Computed values

## barium monogermanide (I4_1/amd)
DFT-r2SCAN results
unscreened plasma energy of free electrons: 2.44 eV
least unscreened plasma energy over polarisations: 0.58 eV
lowest plasmon: 9.92 eV
sunlight absorbed by an opaque piece: 58 %
daylight through a 10 nm film: 34 %
width of hyperbolic range: 0.12 eV

## Sc3Au2Zn4 (C2/m)
DFT-r2SCAN results
unscreened plasma energy of free electrons: 4.41 eV
least unscreened plasma energy over polarisations: 3.60 eV
lowest plasmon: 12.41 eV
plasmonic quality −ε1/ε2 at 633 nm: 0.39
sunlight absorbed by an opaque piece: 40 %
daylight through a 10 nm film: 34 %

## Y6As2PTe3 (C2/m)
r2SCAN+rVV10 results
unscreened plasma energy of free electrons: 3.29 eV
least unscreened plasma energy over polarisations: 2.41 eV
lowest plasmon: 16.24 eV
sunlight absorbed by an opaque piece: 61 %
daylight through a 10 nm film: 57 %
width of hyperbolic range: 0.48 eV

## Ta2Ru5AlB2 (P4/mbm)
DFT-r2SCAN results
unscreened plasma energy of free electrons: 3.43 eV
least unscreened plasma energy over polarisations: 1.95 eV
lowest plasmon: 9.79 eV
sunlight absorbed by an opaque piece: 49 %
daylight through a 10 nm film: 18 %
width of hyperbolic range: 0.00 eV

## Ni3PtSi4 (Pmm2)
DFT-r2SCAN results
unscreened plasma energy of free electrons: 4.57 eV
least unscreened plasma energy over polarisations: 3.97 eV
lowest plasmon: 21.85 eV
sunlight absorbed by an opaque piece: 46 %
daylight through a 10 nm film: 22 %
width of hyperbolic range: 0.00 eV

## Zr3Rh4Si4 (Immm)
DFT-r2SCAN results
unscreened plasma energy of free electrons: 3.44 eV
least unscreened plasma energy over polarisations: 2.51 eV
lowest plasmon: 19.46 eV
sunlight absorbed by an opaque piece: 46 %
daylight through a 10 nm film: 21 %
width of hyperbolic range: 0.00 eV

## Mg8Ir2Ag (C2/m)
DFT-r2SCAN results
unscreened plasma energy of free electrons: 4.78 eV
least unscreened plasma energy over polarisations: 4.44 eV
lowest plasmon: 12.77 eV
plasmonic quality −ε1/ε2 at 633 nm: 0.28
sunlight absorbed by an opaque piece: 34 %
daylight through a 10 nm film: 23 %

## ZrRhPd (Cmmm)
DFT-r2SCAN results
unscreened plasma energy of free electrons: 3.85 eV
least unscreened plasma energy over polarisations: 3.34 eV
lowest plasmon: 10.20 eV
sunlight absorbed by an opaque piece: 45 %
daylight through a 10 nm film: 16 %
width of hyperbolic range: 0.00 eV

## ordered Mg0.5Zn2.5Ti2 (P4/mmm)
DFT-r2SCAN results
unscreened plasma energy of free electrons: 4.18 eV
least unscreened plasma energy over polarisations: 2.43 eV
lowest plasmon: 14.59 eV
plasmonic quality −ε1/ε2 at 633 nm: 0.01
sunlight absorbed by an opaque piece: 42 %
daylight through a 10 nm film: 23 %

## MgCuAl3 (Pnma)
DFT-r2SCAN results
unscreened plasma energy of free electrons: 5.43 eV
least unscreened plasma energy over polarisations: 4.26 eV
lowest plasmon: 14.77 eV
plasmonic quality −ε1/ε2 at 633 nm: 0.38
sunlight absorbed by an opaque piece: 26 %
daylight through a 10 nm film: 10 %

## Sc3Ni2RuGa3 (P-62m)
DFT-r2SCAN results
unscreened plasma energy of free electrons: 3.38 eV
least unscreened plasma energy over polarisations: 2.59 eV
lowest plasmon: 14.63 eV
sunlight absorbed by an opaque piece: 46 %
daylight through a 10 nm film: 26 %
width of hyperbolic range: 0.00 eV

## SrYS2 (P4/mmm)
DFT-r2SCAN results
unscreened plasma energy of free electrons: 4.68 eV
least unscreened plasma energy over polarisations: 4.47 eV
lowest plasmon: 2.16 eV
width of clear window above plasmon: 1.77 eV
plasmonic quality −ε1/ε2 at 633 nm: 0.68
sunlight absorbed by an opaque piece: 47 %

## Ag12Zn3Al (P4/mmm)
DFT-r2SCAN results
unscreened plasma energy of free electrons: 7.63 eV
least unscreened plasma energy over polarisations: 7.38 eV
plasmonic quality −ε1/ε2 at 633 nm: 2.4
sunlight absorbed by an opaque piece: 14 %
daylight through a 10 nm film: 39 %
width of hyperbolic range: 0.00 eV

## ordered Ta0.5Nb0.5B2 (Immm)
DFT-r2SCAN results
unscreened plasma energy of free electrons: 8.41 eV
least unscreened plasma energy over polarisations: 8.04 eV
lowest plasmon: 23.63 eV
plasmonic quality −ε1/ε2 at 633 nm: 0.77
sunlight absorbed by an opaque piece: 23 %
daylight through a 10 nm film: 22 %

## CoNi4Al5 (P4/mmm)
DFT-r2SCAN results
unscreened plasma energy of free electrons: 6.26 eV
least unscreened plasma energy over polarisations: 5.43 eV
lowest plasmon: 18.27 eV
plasmonic quality −ε1/ε2 at 633 nm: 0.07
sunlight absorbed by an opaque piece: 40 %
daylight through a 10 nm film: 44 %

## CaRu2Si2 (Fddd)
DFT-r2SCAN results
unscreened plasma energy of free electrons: 1.70 eV
least unscreened plasma energy over polarisations: 1.15 eV
lowest plasmon: 18.20 eV
sunlight absorbed by an opaque piece: 53 %
daylight through a 10 nm film: 34 %
width of hyperbolic range: 0.29 eV